Relaxed structures from a DFT study of a C vacancy near the interface of nitrided SiO2 on the polar faces of 4H-SiC

They can include metastable forms and reference structures, such as a clean host or a free molecule. Learned potentials proposed many of the starting structures, and made any amorphous part.

A periodic cell (C82H3N13O62Si122, charge +4), relaxed in r2SCAN:
282
Lattice="11.0972 0 0 -0.4268 11.089 0 -0.4669 -0.38 26.8402" pbc="T T T"
C 7.982 0.709 0.534
C 3.262 7.259 0.639
C 0.226 7.921 0.641
C 2.02 2.062 0.706
C 6.319 6.51 0.73
C 10.122 2.944 0.783
N 5.002 1.382 0.921
C 1.206 5.048 0.854
N 8.384 8.791 0.89
N 5.402 9.58 0.863
N 2.453 10.264 0.94
N 10.542 10.975 0.897
N 7.087 3.612 0.967
N 4.183 4.278 0.972
N 9.237 5.829 1.006
Si 7.107 10.029 1.228
Si 1.573 0.341 1.332
Si 9.716 1.148 1.281
Si 6.68 1.905 1.331
Si 3.747 2.584 1.34
Si 5.031 7.885 1.27
Si 2 8.593 1.323
Si 10.047 9.309 1.278
Si 4.143 10.777 1.344
Si 0.754 3.323 1.406
Si 8.768 4.132 1.413
Si 5.83 4.768 1.425
Si 2.932 5.49 1.415
Si 8.051 7.086 1.396
Si -0.166 6.23 1.45
C 1.576 0.38 3.243
C 9.682 1.133 3.203
C 6.708 1.859 3.235
C 4.984 7.773 3.179
C 1.996 8.495 3.213
C 10.129 9.234 3.202
C 7.126 10.029 3.174
C 4.141 10.738 3.245
C 3.71 2.593 3.255
C 0.741 3.335 3.287
C 8.826 4.089 3.29
C 5.85 4.829 3.295
C 2.876 5.563 3.285
C -0.124 6.287 3.305
C 7.969 7.057 3.272
Si 0.291 1.611 3.849
Si 6.698 8.304 3.848
Si 0.72 9.745 3.844
Si 8.829 10.493 3.826
Si 6.277 0.148 3.865
Si 3.289 0.876 3.86
Si 8.401 2.357 3.875
Si 5.425 3.091 3.886
Si 2.449 3.829 3.899
Si 10.539 4.56 3.908
Si 7.55 5.325 3.91
Si 4.578 6.061 3.891
Si 1.586 6.782 3.892
Si 9.687 7.533 3.893
Si 3.714 9.016 3.854
C 8.832 10.478 5.743
C 6.272 0.139 5.776
C 3.294 0.878 5.796
C 0.291 1.615 5.778
C 8.412 2.35 5.777
C 5.431 3.093 5.783
C 2.445 3.838 5.79
C 10.546 4.57 5.794
C 7.555 5.323 5.796
C 4.577 6.064 5.783
C 1.583 6.796 5.789
C 9.686 7.538 5.785
C 6.69 8.282 5.761
C 3.709 9.005 5.765
C 0.725 9.737 5.782
Si 1.579 0.385 6.224
Si 9.675 1.106 6.375
Si 6.706 1.861 6.406
Si 3.731 2.618 6.395
Si 0.737 3.35 6.389
Si 8.83 4.085 6.398
Si 5.851 4.825 6.411
Si 2.876 5.568 6.401
Si -0.13 6.302 6.4
Si 7.974 7.046 6.408
Si 4.995 7.779 6.407
Si 2.016 8.507 6.408
Si 10.101 9.255 6.394
Si 7.121 9.995 6.393
Si 4.147 10.72 6.398
C 9.705 1.106 8.261
C 6.71 1.862 8.3
C 3.732 2.591 8.277
C 0.73 3.318 8.274
C 8.826 4.088 8.273
C 5.844 4.818 8.303
C 2.873 5.565 8.286
C -0.134 6.304 8.28
C 7.983 7.046 8.304
C 4.99 7.778 8.303
C 1.991 8.525 8.311
C 10.132 9.263 8.293
C 7.123 9.997 8.294
C 4.125 10.739 8.301
Si 7.976 0.623 8.943
Si 5.008 1.369 8.947
Si 2.052 2.153 8.911
Si 10.084 2.844 8.872
Si 7.131 3.595 8.938
Si 1.168 5.102 8.896
Si 9.266 5.802 8.936
Si 6.273 6.543 8.946
Si 8.398 8.766 8.946
Si 4.146 4.339 8.953
Si 3.299 7.272 8.965
Si 0.288 8.008 8.962
Si 5.425 9.482 8.955
Si 2.507 10.161 9.011
Si 10.457 10.954 8.98
C 2.035 2.049 10.741
C 10.079 2.836 10.715
C -0.104 -0.098 10.84
C 7.989 0.631 10.832
C 4.995 1.365 10.833
C 7.137 3.598 10.83
C 1.162 5.102 10.751
C 9.269 5.8 10.834
C 6.272 6.544 10.838
C 8.414 8.779 10.832
C 5.413 9.483 10.847
C 4.143 4.323 10.854
C 3.278 7.266 10.864
C 0.277 8.011 10.86
C 2.421 10.229 10.871
Si 0.714 3.339 11.162
Si 1.587 0.39 11.535
Si 9.698 1.156 11.457
Si 6.701 1.878 11.458
Si 3.716 2.598 11.477
Si 8.857 4.069 11.455
Si 5.862 4.823 11.493
Si 2.841 5.535 11.507
Si -0.127 6.269 11.507
Si 7.985 7.045 11.451
Si 4.985 7.748 11.511
Si 1.976 8.476 11.506
Si 10.114 9.263 11.496
Si 7.118 9.998 11.474
Si 4.155 10.732 11.483
C 0.746 3.312 12.883
C 9.73 1.166 13.342
C 6.688 1.882 13.317
C 8 7.057 13.307
C 3.692 2.607 13.372
C 8.907 4.044 13.364
C 5.909 4.827 13.397
C 2.828 5.495 13.434
C -0.123 6.243 13.448
C 4.972 7.717 13.422
C 1.972 8.479 13.374
C 10.116 9.311 13.389
C 7.111 10.005 13.35
C 4.14 10.71 13.358
C 1.595 0.408 13.494
Si 0.355 1.836 13.924
Si 2.211 3.734 13.917
Si -0.372 4.38 13.929
Si 7.663 5.333 13.949
Si 6.255 0.163 13.98
Si 3.335 0.887 14.033
Si 8.403 2.359 13.955
Si 5.423 3.131 14.024
Si 9.673 7.584 13.985
Si 6.698 8.262 14
Si 3.683 8.982 13.952
Si 8.799 10.552 13.972
Si 4.55 5.962 14.086
Si 1.565 6.734 14.114
Si 0.716 9.736 14.101
C 0.737 3.292 15.21
O 7.958 5.453 15.549
H 6.706 8.257 15.477
O 3.641 0.97 15.643
O 8.396 2.187 15.581
O 3.486 8.949 15.563
O 8.553 10.741 15.594
N 6.303 0.415 15.706
O 4.548 5.675 15.708
N 9.498 7.783 15.681
N 5.376 3.107 15.766
N 0.739 9.42 15.827
N 1.643 6.799 15.87
Si 7.927 0.754 16.235
Si 5.057 1.468 16.331
H 0.718 3.266 16.298
Si 2.144 8.441 16.333
Si 8.991 6.319 16.459
O 10.373 5.445 16.674
Si -0.628 8.78 16.728
Si 5.017 4.502 16.773
Si 0.617 6.247 17.199
O 6.137 5.184 17.722
O 0.038 7.681 17.724
O 7.912 0.871 17.802
O 3.912 3.931 17.842
O 8.236 6.769 17.775
O 2.609 8.411 17.845
O 9.759 9.7 17.837
O 4.907 1.525 17.934
O 1.168 5.644 18.609
Si 6.882 6.357 18.557
O 5.965 7.684 18.7
O 0.285 0.649 18.843
Si 3.993 2.598 18.786
O 2.517 1.989 18.988
Si 10.013 10.472 19.241
Si 7.621 0.384 19.317
O 6.024 10.346 19.347
Si 2.479 8.852 19.39
O 2.078 10.415 19.372
Si 1.727 0.734 19.589
O 9.004 -0.251 19.812
Si 5.542 8.838 19.762
O 7.445 5.817 19.961
Si 0.695 6.364 20.035
O 3.954 8.77 20.023
O 10.158 6.212 20.123
O 1.438 7.823 20.102
O 7.419 1.739 20.168
O 4.639 2.833 20.234
O -0.372 9.79 20.565
Si 8.82 5.524 20.768
O 8.939 3.901 20.891
O 1.428 0.842 21.192
O 6.242 8.44 21.158
Si 7.935 2.715 21.366
O 1.218 5.622 21.385
Si 5.142 2.621 21.752
Si 0.212 10.65 21.834
O 6.562 3.379 21.942
O 5.418 1.068 22.152
O 8.602 6.157 22.237
O 7.572 10.448 22.176
O 8.678 1.845 22.522
Si 6.599 9.214 22.511
O 10.531 0.015 22.787
O 4.002 3.129 22.77
O 1.261 9.876 22.809
Si 8.982 0.328 22.999
Si 1.325 5.768 22.977
O 5.291 9.798 23.261
O 2.387 6.911 23.424
Si 5.265 0.231 23.523
Si 7.746 6.642 23.49
O 7.337 8.187 23.48
O 1.842 4.377 23.585
O 6.419 5.722 23.678
O -0.058 6.148 23.728
O 3.71 0.215 23.897
Si 3.201 3.66 24.046
Si 2.024 10.35 24.157
O 8.639 0.025 24.581
O 6.126 0.868 24.774
O 4.209 4.684 24.812
Si 5.309 5.858 24.819
O 8.657 6.568 24.822
O 4.593 7.318 24.769
Si 3 7.539 24.756
Si 10.139 6.048 25.049
O 2.542 9.048 24.963
O 1.495 0.121 25.141
O 2.663 2.536 25.09
O -0.054 2.169 25.2
O 8.251 2.391 25.351
Si 7.592 0.88 25.474
O 9.99 4.485 25.469
Si 1.424 1.653 25.651
Si 9.727 2.917 25.789
O 2.516 6.689 26.118
O -0.256 7.172 26.108
O 6.146 5.867 26.218
H 0.785 4.663 26.604

A periodic cell (C82H3N13O62Si122, charge -2), relaxed in r2SCAN:
282
Lattice="11.0972 0 0 -0.4268 11.089 0 -0.4669 -0.38 26.8402" pbc="T T T"
C 8.006 0.686 0.549
C 2.048 2.043 0.709
C 3.307 7.271 0.689
C 0.228 7.928 0.685
C 10.15 2.921 0.804
C 6.356 6.502 0.757
N 5.029 1.364 0.912
C 1.234 5.037 0.866
N 8.389 8.764 0.87
N 5.427 9.545 0.851
N 2.47 10.232 0.921
N 10.562 10.952 0.884
N 7.117 3.594 0.968
N 4.217 4.275 0.954
N 9.269 5.805 1.001
Si 9.755 1.113 1.325
Si 5.045 7.838 1.292
Si 2.017 8.533 1.329
Si 10.059 9.269 1.295
Si 7.122 9.984 1.26
Si 1.598 0.304 1.363
Si 6.701 1.889 1.363
Si 3.783 2.579 1.362
Si 0.786 3.311 1.443
Si 8.797 4.118 1.447
Si 5.862 4.762 1.441
Si 2.965 5.498 1.43
Si 8.066 7.058 1.409
Si 4.161 10.74 1.359
Si -0.14 6.23 1.475
C 1.605 0.353 3.234
C 9.714 1.111 3.223
C 6.736 1.842 3.242
C 3.738 2.585 3.24
C 5.011 7.759 3.197
C 2.015 8.474 3.208
C 10.135 9.216 3.189
C 7.149 10.01 3.179
C 4.168 10.715 3.229
C 0.771 3.305 3.303
C 8.855 4.067 3.305
C 5.877 4.814 3.3
C 2.904 5.546 3.289
C -0.101 6.264 3.317
C 7.997 7.038 3.276
Si 6.297 0.124 3.881
Si 3.319 0.86 3.876
Si 0.342 1.566 3.919
Si 8.437 2.329 3.907
Si 5.449 3.074 3.906
Si 2.479 3.811 3.924
Si 10.575 4.534 3.941
Si 7.578 5.309 3.932
Si 4.601 6.049 3.913
Si 1.61 6.769 3.912
Si 9.708 7.518 3.912
Si 6.716 8.282 3.868
Si 3.723 8.996 3.867
Si 0.734 9.707 3.856
Si 8.858 10.465 3.855
C 3.349 0.88 5.725
C 0.723 9.679 5.706
C 6.304 0.127 5.766
C 0.364 1.548 5.817
C 8.454 2.323 5.794
C 5.464 3.087 5.787
C 2.475 3.82 5.801
C 10.581 4.531 5.813
C 7.58 5.305 5.806
C 4.596 6.056 5.794
C 1.603 6.768 5.787
C 9.698 7.508 5.791
C 6.705 8.27 5.77
C 3.714 9.003 5.763
C 8.854 10.456 5.755
Si 1.699 0.258 6.448
Si 9.746 1.072 6.423
Si 6.737 1.844 6.421
Si 3.755 2.588 6.421
Si 0.778 3.283 6.438
Si 8.862 4.059 6.419
Si 5.87 4.818 6.429
Si 2.886 5.556 6.424
Si -0.109 6.277 6.417
Si 7.988 7.035 6.425
Si 4.991 7.79 6.419
Si 1.997 8.506 6.425
Si 10.133 9.234 6.416
Si 7.14 9.991 6.413
Si 4.154 10.741 6.415
C 9.759 1.06 8.296
C 6.742 1.865 8.308
C 3.797 2.668 8.295
C 0.784 3.276 8.311
C 8.853 4.068 8.289
C 5.866 4.843 8.313
C 2.877 5.597 8.3
C -0.131 6.278 8.29
C 7.964 7.031 8.313
C 4.969 7.804 8.305
C 1.941 8.579 8.289
C 10.061 9.201 8.305
C 7.098 9.998 8.305
C 4.08 10.791 8.273
Si 1.979 10.662 8.681
Si 8.02 0.62 8.936
Si 5.005 1.379 8.919
Si 2.156 1.983 8.941
Si 10.135 2.801 8.878
Si 7.145 3.596 8.934
Si 4.157 4.365 8.946
Si 1.178 5.069 8.894
Si 9.267 5.795 8.93
Si 6.254 6.568 8.939
Si 3.234 7.369 8.938
Si 0.282 8.02 8.931
Si 8.379 8.763 8.937
Si 5.335 9.549 8.926
Si -0.444 10.873 8.998
C 10.083 2.84 10.732
C 7.972 0.649 10.838
C 4.978 1.395 10.831
C 2.042 2.115 10.816
C 7.13 3.614 10.836
C 1.154 5.123 10.76
C 9.257 5.812 10.839
C 6.255 6.569 10.842
C 8.385 8.789 10.839
C 5.375 9.517 10.838
C -0.155 -0.094 10.914
C 4.139 4.361 10.863
C 3.249 7.314 10.856
C 0.253 8.035 10.857
C 2.36 10.292 10.871
Si 0.73 3.352 11.171
Si 6.68 1.886 11.436
Si 8.859 4.073 11.438
Si 7.971 7.062 11.436
Si 7.086 10.016 11.444
Si 4.068 10.755 11.426
Si 1.568 0.416 11.529
Si 9.689 1.149 11.456
Si 3.694 2.629 11.475
Si 5.853 4.844 11.475
Si 2.832 5.578 11.478
Si -0.132 6.3 11.48
Si 4.955 7.786 11.475
Si 1.956 8.57 11.454
Si 10.09 9.292 11.491
C 0.707 3.355 12.901
C 6.667 1.904 13.318
C 7.979 7.075 13.312
C 7.088 10.029 13.344
C 9.702 1.196 13.365
C 3.676 2.639 13.398
C 8.883 4.071 13.372
C 5.888 4.854 13.403
C 2.808 5.532 13.432
C 4.945 7.748 13.414
C 1.941 8.514 13.377
C 10.089 9.323 13.413
C 4.111 10.741 13.354
C 1.561 0.45 13.547
C -0.148 6.275 13.452
Si 6.228 0.177 13.938
Si 0.337 1.866 13.929
Si 8.386 2.379 13.938
Si 2.195 3.765 13.9
Si -0.394 4.41 13.916
Si 7.643 5.35 13.929
Si 3.658 9.014 13.92
Si 8.784 10.571 13.95
Si 3.31 0.91 14.021
Si 5.406 3.148 13.992
Si 9.659 7.599 13.964
Si 6.674 8.285 13.967
Si 4.533 5.99 14.051
Si 1.549 6.763 14.072
Si 0.697 9.772 14.08
C 0.717 3.342 15.221
H 6.689 8.274 15.451
O 8.362 2.212 15.588
O 7.93 5.468 15.556
O 3.475 8.961 15.558
O 8.532 10.746 15.597
N 6.283 0.421 15.698
O 3.623 0.992 15.657
O 4.54 5.702 15.707
N 9.494 7.783 15.689
N 5.372 3.122 15.767
N 0.72 9.447 15.845
N 1.616 6.815 15.872
Si 7.902 0.765 16.192
Si 5.048 1.481 16.294
H 0.707 3.324 16.312
Si 2.121 8.458 16.289
Si 8.973 6.33 16.439
Si 4.999 4.511 16.728
O 10.34 5.456 16.735
Si -0.632 8.783 16.709
Si 0.6 6.274 17.177
O 6.108 5.179 17.73
O 0.018 7.696 17.75
O 7.904 0.866 17.78
O 3.909 3.948 17.846
O 8.219 6.778 17.774
O 2.583 8.448 17.826
O 9.74 9.692 17.847
O 4.906 1.528 17.922
Si 6.87 6.348 18.531
O 1.159 5.667 18.607
O 5.955 7.677 18.713
O 0.292 0.652 18.826
Si 4.001 2.603 18.755
O 2.518 2.005 18.992
Si 10.009 10.48 19.22
Si 7.622 0.393 19.282
Si 2.467 8.862 19.362
O 6.038 10.339 19.358
O 2.085 10.434 19.41
Si 1.724 0.751 19.579
O 9.014 -0.205 19.809
Si 5.535 8.836 19.761
O 7.429 5.8 19.944
Si 0.681 6.384 20.017
O 3.944 8.778 20.006
O 7.403 1.744 20.144
O 10.138 6.219 20.119
O 1.433 7.844 20.104
O 4.638 2.813 20.223
O -0.38 9.814 20.562
Si 8.803 5.522 20.753
O 8.93 3.893 20.879
O 1.398 0.88 21.178
O 6.216 8.434 21.166
Si 7.921 2.706 21.35
O 1.189 5.65 21.38
Si 5.135 2.608 21.741
Si 0.208 10.675 21.83
O 6.553 3.38 21.921
O 5.452 1.066 22.154
O 8.575 6.148 22.216
O 7.604 10.405 22.159
O 8.657 1.821 22.494
Si 6.609 9.194 22.52
O 3.984 3.1 22.746
O 10.526 0.026 22.787
O 1.276 9.908 22.781
Si 8.969 0.313 23.007
Si 1.291 5.773 22.986
O 5.321 9.809 23.268
O 2.337 6.918 23.431
Si 5.293 0.241 23.542
O 1.839 4.364 23.527
Si 7.737 6.599 23.501
O 7.341 8.153 23.47
O 6.409 5.688 23.66
O -0.103 6.104 23.722
O 3.728 0.227 23.858
Si 3.186 3.65 24.032
Si 2.047 10.354 24.147
O 8.613 -0.009 24.567
O 4.597 7.304 24.638
O 6.151 0.873 24.779
O 4.207 4.669 24.759
Si 5.302 5.852 24.821
O 8.647 6.513 24.81
Si 3.002 7.513 24.774
O 2.591 9.051 24.903
O 1.513 0.123 25.108
O 2.649 2.523 25.054
Si 10.138 6.028 25.1
O -0.044 2.14 25.202
O 8.289 2.347 25.345
O 9.995 4.444 25.448
Si 7.611 0.852 25.532
Si 1.432 1.639 25.688
Si 9.75 2.89 25.835
O 2.56 6.688 26.102
O -0.268 7.123 26.107
O 6.128 5.868 26.196
H 0.808 4.655 26.616

A periodic cell (C82H3N13O62Si122, charge -4), relaxed in r2SCAN:
282
Lattice="11.0972 0 0 -0.4268 11.089 0 -0.4669 -0.38 26.8402" pbc="T T T"
C 7.985 0.702 0.551
C 2.029 2.061 0.722
C 3.29 7.291 0.71
C 0.212 7.953 0.706
C 10.131 2.94 0.809
C 6.336 6.523 0.774
N 5.005 1.38 0.923
C 1.214 5.063 0.865
N 8.375 8.782 0.881
N 5.408 9.563 0.865
N 2.45 10.253 0.934
N 10.548 10.974 0.892
N 7.097 3.612 0.967
N 4.196 4.289 0.966
N 9.254 5.828 0.999
Si 9.736 1.127 1.343
Si 5.027 7.859 1.322
Si 10.045 9.298 1.329
Si 7.106 10.001 1.285
Si 1.579 0.324 1.402
Si 6.676 1.906 1.376
Si 3.758 2.591 1.397
Si 8.052 7.08 1.427
Si 2.001 8.558 1.361
Si 4.135 10.758 1.394
Si 0.77 3.337 1.455
Si 8.778 4.14 1.456
Si 5.842 4.777 1.458
Si 2.944 5.514 1.452
Si -0.155 6.255 1.493
C 9.685 1.134 3.219
C 6.711 1.858 3.248
C 4.998 7.774 3.216
C 2.002 8.5 3.231
C 10.124 9.247 3.211
C 7.129 10.03 3.194
C 1.579 0.38 3.261
C 3.709 2.594 3.265
C 0.751 3.337 3.298
C 8.834 4.091 3.305
C 5.857 4.829 3.308
C 2.883 5.566 3.303
C -0.117 6.292 3.325
C 7.984 7.059 3.285
C 4.141 10.732 3.255
Si 6.272 0.141 3.904
Si 3.282 0.867 3.947
Si 0.308 1.603 3.941
Si 8.413 2.352 3.914
Si 5.42 3.085 3.926
Si 2.453 3.825 3.941
Si 10.555 4.56 3.95
Si 7.559 5.33 3.942
Si 4.583 6.063 3.928
Si 1.594 6.797 3.936
Si 9.699 7.551 3.933
Si 6.704 8.3 3.885
Si 3.708 9.012 3.891
Si 0.725 9.742 3.927
Si 8.844 10.491 3.871
C 6.287 0.136 5.786
C 3.313 0.875 5.79
C 0.286 1.624 5.782
C 8.405 2.356 5.788
C 5.431 3.1 5.797
C 2.447 3.828 5.811
C 10.548 4.579 5.81
C 7.555 5.329 5.81
C 4.58 6.064 5.803
C 1.595 6.785 5.807
C 9.683 7.541 5.801
C 6.697 8.286 5.779
C 3.712 9.006 5.783
C 0.727 9.711 5.767
C 8.845 10.483 5.762
Si 9.714 1.12 6.418
Si 6.705 1.861 6.43
Si 3.717 2.573 6.445
Si 0.731 3.312 6.442
Si 8.837 4.084 6.418
Si 5.85 4.822 6.436
Si 2.871 5.553 6.433
Si -0.126 6.311 6.425
Si 7.984 7.056 6.433
Si 4.989 7.792 6.431
Si 1.992 8.532 6.445
Si 10.149 9.273 6.436
Si 7.144 10.008 6.421
Si 4.129 10.745 6.438
Si 1.588 0.382 6.778
C 9.669 1.118 8.277
C 6.702 1.863 8.315
C 3.743 2.609 8.306
C 0.718 3.368 8.304
C 8.82 4.098 8.286
C 5.847 4.829 8.32
C 2.883 5.558 8.305
C -0.133 6.322 8.297
C 7.977 7.051 8.321
C 4.995 7.778 8.318
C 2.013 8.497 8.327
C 10.121 9.257 8.313
C 7.14 9.991 8.309
C 4.17 10.721 8.315
Si 0.112 -0.027 8.805
Si 1.972 1.841 8.766
Si 2.275 10.395 8.821
Si 8.008 0.634 8.921
Si 4.978 1.359 8.923
Si 10.104 2.83 8.851
Si 7.127 3.591 8.925
Si 4.131 4.3 8.939
Si 1.158 5.083 8.88
Si 9.271 5.812 8.921
Si 6.273 6.55 8.938
Si 3.275 7.294 8.948
Si 0.301 8.05 8.934
Si 8.444 8.791 8.932
Si 5.415 9.509 8.938
C 2.051 2.058 10.739
C 10.09 2.833 10.715
C 7.988 0.633 10.834
C 4.994 1.359 10.838
C 7.139 3.595 10.833
C 1.169 5.106 10.755
C 9.274 5.802 10.836
C 6.279 6.544 10.846
C 8.419 8.778 10.841
C -0.113 -0.1 10.856
C 4.149 4.324 10.862
C 3.285 7.269 10.87
C 0.286 8.023 10.864
C 5.421 9.482 10.853
C 2.433 10.219 10.892
Si 0.756 3.311 11.114
Si 9.725 1.124 11.408
Si 6.697 1.863 11.425
Si 3.686 2.584 11.43
Si 8.874 4.057 11.417
Si 7.996 7.051 11.426
Si 7.126 10.001 11.441
Si 4.122 10.714 11.443
Si 1.592 0.384 11.452
Si 5.862 4.818 11.462
Si 2.848 5.54 11.47
Si -0.111 6.284 11.463
Si 4.986 7.757 11.478
Si 1.997 8.516 11.469
Si 10.128 9.304 11.452
C 0.738 3.324 12.859
C 9.728 1.176 13.342
C 6.689 1.883 13.316
C 8.002 7.056 13.311
C 3.692 2.607 13.38
C 8.903 4.053 13.357
C 5.905 4.831 13.4
C 2.829 5.502 13.434
C -0.127 6.25 13.447
C 4.973 7.724 13.423
C 1.968 8.479 13.395
C 10.119 9.305 13.403
C 7.119 10.01 13.35
C 4.143 10.714 13.37
C 1.593 0.417 13.53
Si 6.258 0.157 13.935
Si 0.364 1.835 13.887
Si 8.415 2.36 13.914
Si 2.215 3.731 13.874
Si -0.368 4.378 13.877
Si 7.664 5.328 13.914
Si 9.686 7.582 13.946
Si 3.686 8.986 13.924
Si 8.819 10.557 13.933
Si 3.331 0.885 14.008
Si 5.42 3.122 13.97
Si 4.554 5.967 14.041
Si 6.703 8.266 13.964
Si 1.568 6.729 14.067
Si 0.721 9.752 14.066
C 0.736 3.314 15.187
H 6.722 8.255 15.451
O 8.39 2.203 15.573
O 7.943 5.445 15.552
O 3.502 8.928 15.569
O 8.569 10.739 15.592
N 6.313 0.406 15.705
O 3.645 0.969 15.655
O 4.561 5.691 15.708
N 9.52 7.759 15.684
N 5.385 3.103 15.759
N 0.743 9.426 15.848
N 1.626 6.783 15.88
Si 7.936 0.759 16.174
Si 5.07 1.463 16.281
H 0.719 3.298 16.279
Si 2.137 8.427 16.277
Si 8.985 6.312 16.425
Si 5.011 4.491 16.712
Si -0.611 8.76 16.699
O 10.343 5.433 16.756
Si 0.607 6.253 17.179
O 6.11 5.159 17.737
O 7.942 0.871 17.769
O 3.915 3.934 17.836
O 8.22 6.765 17.761
O 0.027 7.676 17.757
O 2.594 8.411 17.824
O 9.756 9.668 17.846
O 4.922 1.516 17.917
Si 6.87 6.342 18.513
O 1.157 5.652 18.624
Si 4.002 2.586 18.734
O 5.951 7.672 18.695
O 0.275 0.648 18.828
O 2.516 1.984 18.963
Si 10.004 10.463 19.214
Si 7.627 0.388 19.257
Si 2.466 8.849 19.347
O 6.034 10.341 19.322
O 2.069 10.418 19.381
Si 1.719 0.738 19.56
Si 5.535 8.839 19.735
O 9.003 -0.236 19.8
O 7.422 5.818 19.941
Si 0.673 6.383 20.02
O 3.945 8.786 19.996
O 7.404 1.733 20.13
O 10.128 6.226 20.124
O 1.436 7.84 20.108
O 4.612 2.799 20.216
O -0.384 9.813 20.566
Si 8.792 5.525 20.75
O 8.914 3.893 20.857
O 6.223 8.452 21.141
O 1.408 0.873 21.162
Si 7.905 2.706 21.334
O 1.167 5.659 21.393
Si 5.114 2.609 21.735
Si 0.202 10.684 21.828
O 6.534 3.385 21.891
O 5.443 1.07 22.147
O 8.562 6.128 22.221
O 7.601 10.416 22.159
O 8.637 1.833 22.487
Si 6.604 9.202 22.505
O 3.971 3.108 22.743
O 10.515 0.058 22.767
O 1.259 9.919 22.788
Si 8.957 0.33 23.014
Si 1.27 5.785 23.002
O 5.31 9.813 23.245
O 2.31 6.936 23.439
O 7.332 8.151 23.443
Si 5.286 0.244 23.538
O 1.832 4.374 23.525
Si 7.727 6.596 23.506
O 6.4 5.688 23.669
O -0.121 6.11 23.736
O 3.719 0.232 23.843
Si 3.174 3.655 24.038
Si 2.035 10.37 24.155
O 8.604 0 24.567
O 4.579 7.31 24.599
O 6.148 0.874 24.764
O 4.199 4.674 24.753
Si 5.287 5.865 24.829
O 8.636 6.536 24.811
Si 2.989 7.525 24.783
O 2.587 9.067 24.9
O 2.634 2.525 25.049
O 1.5 0.143 25.102
Si 10.123 6.041 25.126
O -0.055 2.157 25.207
O 8.281 2.351 25.336
O 9.967 4.453 25.44
Si 7.601 0.859 25.55
Si 1.416 1.651 25.713
Si 9.735 2.9 25.851
O 2.567 6.704 26.109
O -0.283 7.146 26.116
O 6.099 5.904 26.202
H 0.798 4.692 26.616
